Calculated properties

With MACE-MPA-0 (machine-learned potential), we obtain for NiCo3Fe4 (I4/mmm) a Voigt–Reuss–Hill shear modulus of 87.50 GPa, a Young's modulus (Voigt–Reuss–Hill average) of 228.5 GPa, an elastic stiffness c11 of 351.9 GPa, an elastic stiffness c12 of 71.90 GPa, an elastic stiffness c13 of 166.6 GPa and an elastic stiffness c33 of 250.3 GPa.
With rVV10, we obtain for W4S2Te3Se3 (Pm) a Voigt–Reuss–Hill shear modulus of 33.03 GPa, a Young's modulus (Voigt–Reuss–Hill average) of 80.92 GPa, a polycrystalline Poisson's ratio ν (Hill average) of 0.225 and a hole effective mass mh* harmonically averaged over directions of 1.006 mₑ.
Calculations on CuAsTe (Pbcn) with PET-OMat-S (machine-learned potential) yield a Voigt–Reuss–Hill shear modulus of 20.03 GPa, a Young's modulus (Voigt–Reuss–Hill average) of 53.44 GPa, a polycrystalline Poisson's ratio ν (Hill average) of 0.334, a longitudinal wave speed cL in a polycrystal of 3.721 km s⁻¹, an isotropic aggregate VS of 1.857 km s⁻¹ and a Debye temperature from elastic constants of 211.1 K.
With MACE-MPA-0 (machine-learned potential), we obtain for Ba3SrTi4O10 (I4/mmm) a Voigt–Reuss–Hill shear modulus of 60.23 GPa, a Young's modulus (Voigt–Reuss–Hill average) of 153.7 GPa, an elastic stiffness c11 of 258.7 GPa, an elastic stiffness c12 of 74.56 GPa, an elastic stiffness c13 of 69.41 GPa and an elastic stiffness c33 of 135.6 GPa.
With MACE-MPA-0 (machine-learned potential), we obtain for BiLa6SbSe6 (Cm) a Voigt–Reuss–Hill shear modulus of 17.30 GPa, a Young's modulus (Voigt–Reuss–Hill average) of 44.42 GPa, a polycrystalline Poisson's ratio ν (Hill average) of 0.284, a longitudinal wave speed cL in a polycrystal of 3.287 km s⁻¹, an isotropic aggregate VS of 1.805 km s⁻¹ and a Debye temperature from elastic constants of 180.4 K.
Calculations on Al4SnFe7 (P-3m1) with MACE-MPA-0 (machine-learned potential) yield a Voigt–Reuss–Hill shear modulus of 69.94 GPa, a Young's modulus (Voigt–Reuss–Hill average) of 181.7 GPa, an elastic stiffness c11 of 273.8 GPa, an elastic stiffness c12 of 102.2 GPa, an elastic stiffness c13 of 83.93 GPa and an elastic stiffness c33 of 270.4 GPa.
Calculations on Cu3AgPd2 (Fddd) with EAM (force field) yield a Voigt–Reuss–Hill shear modulus of 33.56 GPa, a Young's modulus (Voigt–Reuss–Hill average) of 93.37 GPa, a relative energy E_rel (reference: I4/mmm structure) of -10.14 meV/atom, a polycrystalline Poisson's ratio ν (Hill average) of 0.391, a longitudinal wave speed cL in a polycrystal of 4.295 km s⁻¹ and an isotropic aggregate VS of 1.815 km s⁻¹.
With PET-OMat-S (machine-learned potential), we obtain for Co2Cr2VNb3 (Cmcm) a Voigt–Reuss–Hill shear modulus of 53.03 GPa, a Young's modulus (Voigt–Reuss–Hill average) of 145.3 GPa, a largest normal-mode wavenumber at the simulation cell's Brillouin-zone center of 303.3 cm-1, a total energy with respect to the I4mm-ordered phase of -0.834 meV/atom, a polycrystalline Poisson's ratio ν (Hill average) of 0.370 and a longitudinal wave speed cL in a polycrystal of 5.612 km s⁻¹.
Calculations on Hg6Se4TeS (C222) with Stillinger-Weber (force field) yield a Voigt–Reuss–Hill shear modulus of 18.59 GPa, a Young's modulus (Voigt–Reuss–Hill average) of 49.86 GPa, a polycrystalline Poisson's ratio ν (Hill average) of 0.341, a longitudinal wave speed cL in a polycrystal of 3.072 km s⁻¹, an isotropic aggregate VS of 1.509 km s⁻¹ and a Debye temperature from elastic constants of 165.3 K.
Calculations on SnHg5Ca5Li (Imm2) with MACE-MPA-0 (machine-learned potential) yield a Voigt–Reuss–Hill shear modulus of 16.51 GPa, a Young's modulus (Voigt–Reuss–Hill average) of 41.66 GPa, a polycrystalline Poisson's ratio ν (Hill average) of 0.262, a longitudinal wave speed cL in a polycrystal of 2.717 km s⁻¹, an isotropic aggregate VS of 1.544 km s⁻¹ and a Debye temperature from elastic constants of 171.3 K.
Calculations on MgZnHfO4 (Imma) with MACE-MPA-0 (machine-learned potential) yield a Voigt–Reuss–Hill shear modulus of 68.15 GPa, a Young's modulus (Voigt–Reuss–Hill average) of 176.3 GPa, a polycrystalline Poisson's ratio ν (Hill average) of 0.294, a longitudinal wave speed cL in a polycrystal of 5.947 km s⁻¹, an isotropic aggregate VS of 3.214 km s⁻¹ and a Debye temperature from elastic constants of 467.2 K.
Calculations on In2GaPBi2 (I-4m2) (on the lattice of In2GaPSb2) with MACE-MPA-0 (machine-learned potential) yield a Voigt–Reuss–Hill shear modulus of 13.00 GPa, a Young's modulus (Voigt–Reuss–Hill average) of 36.47 GPa, an elastic stiffness c11 of 80.86 GPa, an elastic stiffness c12 of 49.53 GPa, an elastic stiffness c13 of 58.56 GPa and an elastic stiffness c33 of 69.85 GPa.
With PET-OMat-S (machine-learned potential), we obtain for Ag3Zr (Pm-3m) (on the lattice of VAg3) a Voigt–Reuss–Hill shear modulus of 22.60 GPa, a Young's modulus (Voigt–Reuss–Hill average) of 64.63 GPa, an elastic stiffness c11 of 169.7 GPa, an elastic stiffness c12 of 146.4 GPa, an elastic stiffness c44 of 35.17 GPa and a polycrystalline Poisson's ratio ν (Hill average) of 0.430.
With PET-MAD-S 1.6 (machine-learned potential), we obtain for CuRbSe (P63/mmc) a Voigt–Reuss–Hill shear modulus of 23.54 GPa, a Young's modulus (Voigt–Reuss–Hill average) of 58.27 GPa, an elastic stiffness c11 of 89.45 GPa, an elastic stiffness c12 of 28.80 GPa, an elastic stiffness c13 of 15.41 GPa and an elastic stiffness c33 of 51.54 GPa.
With MACE-MPA-0 (machine-learned potential), we obtain for Zr3Mo3Ge2Si (P-62m) a Voigt–Reuss–Hill shear modulus of 90.30 GPa, a Young's modulus (Voigt–Reuss–Hill average) of 233.3 GPa, an elastic stiffness c11 of 317.2 GPa, an elastic stiffness c12 of 146.5 GPa, an elastic stiffness c13 of 117.9 GPa and an elastic stiffness c33 of 287.0 GPa.
Calculations on Al4SnNi7 (P-3m1) with SevenNet-l3i5 (machine-learned potential) yield a Voigt–Reuss–Hill shear modulus of 26.36 GPa, a Young's modulus (Voigt–Reuss–Hill average) of 74.88 GPa, an elastic stiffness c11 of 248.6 GPa, an elastic stiffness c12 of 138.5 GPa, an elastic stiffness c13 of 116.4 GPa and an elastic stiffness c33 of 192.2 GPa.
Calculations on GdCsSeS (P2/m) with r2SCAN yield a Voigt–Reuss–Hill shear modulus of 24.02 GPa, a Young's modulus (Voigt–Reuss–Hill average) of 59.99 GPa, a largest atomic spin magnetic moment of 7.011 μ_B, a polycrystalline Poisson's ratio ν (Hill average) of 0.249, a longitudinal wave speed cL in a polycrystal of 3.694 km s⁻¹ and an isotropic aggregate VS of 2.136 km s⁻¹.
With PET-OMat-S (machine-learned potential), we obtain for Hf3RuCoSi4 (Cm) a Voigt–Reuss–Hill shear modulus of 80.38 GPa, a Young's modulus (Voigt–Reuss–Hill average) of 207.7 GPa, a polycrystalline Poisson's ratio ν (Hill average) of 0.292, a longitudinal wave speed cL in a polycrystal of 5.357 km s⁻¹, an isotropic aggregate VS of 2.904 km s⁻¹ and a Debye temperature from elastic constants of 385.8 K.
Calculations on C10H12N4O5Se (P1) with rVV10 yield a Voigt–Reuss–Hill shear modulus of 8.35 GPa, a Young's modulus (Voigt–Reuss–Hill average) of 22.21 GPa and a polycrystalline Poisson's ratio ν (Hill average) of 0.330.
Calculations on CuMn4Nb5 (P4/mmm) with MACE-MPA-0 (machine-learned potential) yield a Voigt–Reuss–Hill shear modulus of 56.73 GPa, a Young's modulus (Voigt–Reuss–Hill average) of 154.7 GPa, an elastic stiffness c11 of 305.1 GPa, an elastic stiffness c12 of 151.1 GPa, an elastic stiffness c13 of 153.8 GPa and an elastic stiffness c33 of 205.9 GPa.
Calculations on Ni5Li (Cmmm) with MACE-MPA-0 (machine-learned potential) yield a Voigt–Reuss–Hill shear modulus of 65.88 GPa, a Young's modulus (Voigt–Reuss–Hill average) of 171.6 GPa, a relative energy E_rel (reference: P-62m structure) of 1.78 meV/atom, a polycrystalline Poisson's ratio ν (Hill average) of 0.302, a longitudinal wave speed cL in a polycrystal of 5.546 km s⁻¹ and an isotropic aggregate VS of 2.954 km s⁻¹.
With PET-OMat-S (machine-learned potential), we obtain for AuPt2Te6 (P-31m) a Voigt–Reuss–Hill shear modulus of 27.51 GPa, a Young's modulus (Voigt–Reuss–Hill average) of 70.37 GPa, an elastic stiffness c11 of 114.8 GPa, an elastic stiffness c12 of 40.16 GPa, an elastic stiffness c13 of 36.40 GPa and an elastic stiffness c33 of 55.21 GPa.
Calculations on In4GeSb2Se (I-42m) with PBEsol yield a Voigt–Reuss–Hill shear modulus of 19.86 GPa, a Young's modulus (Voigt–Reuss–Hill average) of 51.77 GPa, an elastic stiffness c11 of 60.84 GPa, an elastic stiffness c12 of 35.91 GPa, an elastic stiffness c13 of 34.97 GPa and an elastic stiffness c33 of 62.13 GPa.
With SevenNet-0 (machine-learned potential), we obtain for Pd5Co3 (Pmm2) a Voigt–Reuss–Hill shear modulus of 48.70 GPa, a Young's modulus (Voigt–Reuss–Hill average) of 133.1 GPa, a polycrystalline Poisson's ratio ν (Hill average) of 0.367, a longitudinal wave speed cL in a polycrystal of 4.700 km s⁻¹, an isotropic aggregate VS of 2.157 km s⁻¹ and a Debye temperature from elastic constants of 299.8 K.